First-principles data

Formula  Symmetry  Case  Functional  Density of states within about 0.2 eV of the Fermi energy [states/eV per atom]  Electron spin polarization in an energy window around EF [%]  Maximum spin magnetic moment on a single atom [μB]
CuFeP  P-62m  at 4 GPa  PBE  0.524  7.94  1.855